Simulation summary

formula; functional; dimerisation energy (per dimer, negative if bound) [eV]
gaseous GaH3; r2SCAN+rVV10; -1.36